Simulation summary

Crystal & Symmetry & System & Functional & Remark & Result \\
\hline
wurtzite-type GaN with magnesium substituted on 25% and titanium on 25% of the cation sites & - & stress-free, one quasi-random Ga24Mg12Ti12N48 cell & LDA & not checked against measurements & clamped static relative permittivity perpendicular to the c axis 11.44; low-frequency dielectric constant for E ∥ c, clamped cell 13.32 \\
tetragonal CuAl$_2$ & I4/mcm, No. 140 & aluminum self-interstitial (Al$_{i}$) & r2SCAN + transition-state theory with r2SCAN vibrations & this method missed its lab check on diffusion in compounds; its lowest form is Al on Cu's site plus Cu interstitial & log10(D$_{defect}$,c / cm² s⁻¹) at 300 °C -11.4 \\
gaseous Ga2(OtBu)6 in the saturated vapor over solid Ga2(OtBu)6 & - & molecular crystal, space group P-1, 1 formula unit per primitive cell, hypothetical packing copied from the In analogue, an ordered model of a disordered crystal & rev-vdW-DF2 & this method missed its lab check on differences between like compounds; melting and decomposition are ignored; this method overstates metal-organics' vapor pressures, on average over tenfold; this functional's sublimation energies depend on the pseudopotentials & mole fraction at the temperature giving a vapor pressure of 1 Torr 1 \\
substitution of CH$_3$O$_3$S⁻ for H$_2$O in aqueous [Fe(H$_2$O)$_6$]³⁺ to form [Fe(CH$_3$O$_3$S)(H$_2$O)$_5$]²⁺ & - & ligand, in any protonation state: methanesulfonate & r2SCAN-D4/SMD//B3LYP-D4 with no outer waters & the same calculation in ωB97M-V/SMD missed its lab check; the method's mean absolute error on like measurements is 8.8 log units & log10 of the association constant at 25 °C 7.7 \\